| Formula | Space group | System | Theory | Remark | Result |
|---|---|---|---|---|---|
| PtPd4 | I4/m | (110) surface, 13.0 Å film | r2SCAN meta-GGA | - | nearest-neighbor distance averaged over all atoms 2.709 Å; slab thickness d between the centres of the outermost atoms 11.98 Å; shortest interatomic distance 2.662 Å |
| PbO | P212121 | (010) surface, 8.2 Å film | HSE06 hybrid DFT | - | nearest-neighbor distance averaged over all atoms 2.208 Å; shortest interatomic distance 2.198 Å |
| (100)-oriented In₂Ti₅Sb surface | I4/mmm | 4.1 Å film | r2SCAN meta-GGA | - | nearest-neighbor distance averaged over all atoms 2.813 Å; slab thickness d between the centres of the outermost atoms 2.554 Å; shortest interatomic distance 2.689 Å |
| (100)-oriented Pt₂Rh₅ surface | I4/mmm | 5.4 Å film | r2SCAN meta-GGA | doubtful: the cells may differ in a second way, such as a distortion that only some of them made, so their differences needn't come from the stated change | nearest-neighbor distance averaged over all atoms 2.596 Å; slab thickness d between the centres of the outermost atoms 4.646 Å; shortest interatomic distance 2.488 Å |
| (010)-oriented Ni₂Ta₂GeSi surface | Pmc2₁ | 21.2 Å film | r2SCAN meta-GGA | - | nearest-neighbor distance averaged over all atoms 2.411 Å; slab thickness d between the centres of the outermost atoms 20.07 Å; shortest interatomic distance 2.270 Å |
| (100)-oriented In₂Au₃Pd surface | C2/m | 12.0 Å film | DFT (PBEsol) | - | nearest-neighbor distance averaged over all atoms 2.751 Å; slab thickness d between the centres of the outermost atoms 11.30 Å; shortest interatomic distance 2.646 Å |
| InNbZr₂ | - | (110)-cut slab, about 12 Å thick, with Al for the outermost In | DFT (PBEsol) | - | nearest-neighbor distance averaged over all atoms 2.891 Å; thickness d from the bottommost to the topmost atom 9.895 Å; shortest interatomic distance between a substituted site and the remainder of the film 2.980 Å |
| (110)-oriented GaRu₃Ti₂ surface | P4/mmm | 8.6 Å film | r2SCAN meta-GGA | - | nearest-neighbor distance averaged over all atoms 2.559 Å; slab thickness d between the centres of the outermost atoms 6.787 Å; shortest interatomic distance 2.522 Å |
| AlNi₅ | - | (010)-cut slab, about 11 Å thick ({110} on the underlying cubic axes), with Cu for the outermost Ni | DFT (PBEsol) | - | nearest-neighbor distance averaged over all atoms 2.438 Å; thickness d from the bottommost to the topmost atom 9.864 Å; shortest interatomic distance between a substituted site and the remainder of the film 2.460 Å |
| SnZnO₃ | R3m | two-dimensional structure, 3 layers | r2SCAN+D3(BJ) | - | nearest-neighbor distance averaged over all atoms 2.017 Å; thickness d from the bottommost to the topmost atom 17.89 Å; average interlayer spacing 6.787 Å |
| (010)-oriented Zn₆Ni₅Ir surface | Cmmm | 18.3 Å film | r2SCAN meta-GGA | - | nearest-neighbor distance averaged over all atoms 2.452 Å; slab thickness d between the centres of the outermost atoms 16.61 Å; shortest interatomic distance 2.407 Å |
| AlCo₂Mn | - | (110)-cut slab, about 10 Å thick, with Sn for the outermost Al | DFT (PBEsol) | - | nearest-neighbor distance averaged over all atoms 2.410 Å; thickness d from the bottommost to the topmost atom 8.796 Å; shortest interatomic distance between a substituted site and the remainder of the film 2.529 Å |
| (100)-oriented Rh₉Sc₂La surface | C2/m | 12.6 Å film | DFT (PBEsol) | - | nearest-neighbor distance averaged over all atoms 2.611 Å; slab thickness d between the centres of the outermost atoms 10.86 Å; shortest interatomic distance 2.463 Å |
| (100)-oriented GaIrZr₄ surface | I422 | 6.6 Å film | r2SCAN meta-GGA | - | nearest-neighbor distance averaged over all atoms 2.683 Å; slab thickness d between the centres of the outermost atoms 4.800 Å; shortest interatomic distance 2.577 Å |
| Bi3SbGa2Te9 | Cm | sheet, 1 layer | r2SCAN+rVV10 | - | nearest-neighbor distance averaged over all atoms 2.852 Å; thickness d from the bottommost to the topmost atom 8.005 Å; lattice parameter a 4.246 Å; b-axis lattice constant 21.99 Å |
| (110)-oriented VW₂Ta₂C₅ surface | I4/mmm | 6.5 Å film | r2SCAN meta-GGA | - | nearest-neighbor distance averaged over all atoms 2.083 Å; slab thickness d between the centres of the outermost atoms 4.598 Å; shortest interatomic distance 1.944 Å |
| (100)-oriented Na₂FrP surface | Pmmn | 7.4 Å film | r2SCAN meta-GGA | - | nearest-neighbor distance averaged over all atoms 3.055 Å; slab thickness d between the centres of the outermost atoms 6.492 Å; shortest interatomic distance 2.768 Å |
| (110)-oriented WTa₂ surface | Cmcm | 9.4 Å film | r2SCAN meta-GGA | - | nearest-neighbor distance averaged over all atoms 2.650 Å; slab thickness d between the centres of the outermost atoms 8.511 Å; shortest interatomic distance 2.520 Å |
| (112̄0)-oriented CoLiRb₂Cl₆ surface | P3̄m1 | 6.8 Å film | HSE06 hybrid DFT | - | nearest-neighbor distance averaged over all atoms 2.464 Å; slab thickness d between the centres of the outermost atoms 6.297 Å; shortest interatomic distance 2.233 Å |
| (101)-oriented Mn₄WNb₅ surface | P4/mmm | 12.0 Å film | DFT (PBEsol) | - | nearest-neighbor distance averaged over all atoms 2.616 Å; slab thickness d between the centres of the outermost atoms 11.25 Å; shortest interatomic distance 2.556 Å |
| (001)-oriented GeSiO₄ surface | P4̄2₁m | 16.7 Å film | r2SCAN meta-GGA | - | nearest-neighbor distance averaged over all atoms 1.791 Å; slab thickness d between the centres of the outermost atoms 15.46 Å; shortest interatomic distance 1.741 Å |
| (100)-oriented NbCs₂Cl₄I₂ surface | I4/mmm | 3.9 Å film | r2SCAN meta-GGA | - | nearest-neighbor distance averaged over all atoms 2.763 Å; slab thickness d between the centres of the outermost atoms 3.388 Å; shortest interatomic distance 2.422 Å |
| Pd6BBi2 | Fm-3m | (111) surface, 14.5 Å film | r2SCAN meta-GGA | - | nearest-neighbor distance averaged over all atoms 2.291 Å; slab thickness d between the centres of the outermost atoms 12.57 Å; shortest interatomic distance 2.077 Å |
| (010)-oriented ZnMg₂O₃ surface | Cmmm | 19.1 Å film | HSE06 hybrid DFT | - | nearest-neighbor distance averaged over all atoms 2.104 Å; slab thickness d between the centres of the outermost atoms 16.95 Å; shortest interatomic distance 2.086 Å |